TaSiP (P4/nmm) by PBEsol -> lowest optical phonon at the zone centre (negative if imaginary) 96.38 cm⁻¹
Ga2NAs (P-4m2) by r²SCAN -> lowest optical phonon at the zone centre (negative if imaginary) 68.60 cm⁻¹